Compound  Space group  System  Theory  Remark  Substitution energy [eV]
trigonal Cs3Sb2Br9  -  antimony-site tin, 1 in 4  PBE+D3(BJ)  doubtful: it includes the strain energy of another functional's geometry  -0.16
BaZnSbF  P4/nmm, no. 129  zinc-site indium, 1 in 8  MACE-MPA-0 (machine-learned potential)  -  -0.08
ZrTiSi2Ge2  P2  Sc substituting for Zr (next to 6 Ge and 4 Si), 1 in 4  DFT-PBEsol  -  0.41
Ti2ZrCN2  I4mm  B substituting for N (next to 2 Ti and 4 Zr), 1 in 10  DFT-r2SCAN  -  3.51
B11 ZrAg  P4/nmm  Au substituting for Ag, 1 in 16  MACE-MPA-0 (machine-learned potential)  doubtful: it relaxed to a cell whose proportions differ from the given one's by over 8%  -0.78
ordered Ta0.5Nb0.5Co2  F-43m, no. 216  cobalt-site zinc, 1 in 16  PET-OMat-S (machine-learned potential)  -  0.26
α-Si3N4  -  nitrogen-site carbon (site 4 of 4), 1 in 16  DFT-PBE  doubtful: it includes the strain energy of another functional's geometry  3.55
Al2Cu  P-3m1, no. 164  copper-site lithium, under +2% of biaxial strain in the (0001) plane ({111} on the underlying cubic axes), 1 in 9  DFT-PBEsol  -  0.16